Simulation summary

ordered BeSiP<sub>1.5</sub>As<sub>0.5</sub> (C2, monoclinic) by LDA => energy of formation -0.35 eV per atom